* orthorhombic ThCaBaO₄ [Cmc2₁, No. 36]: HSE06 calculated direct band gap 4.66 eV
* monoclinic VLi₄O₄F [P2₁, No. 4]: G₀W₀@r2SCAN calculated smallest vertical QP gap minus fundamental QP gap (G₀W₀ without e–h interaction) 0.01 eV
* hexagonal Al₃Sc₄FeO₁₂ [P6̄m2, No. 187]: r2SCAN+U formation energy per atom -3.43 eV/atom
* Cs3Fe2W9O30 [P1]: r2SCAN+U (remark: the magnetic order is undecided) magnetic moment per atom 0.02 μB per atom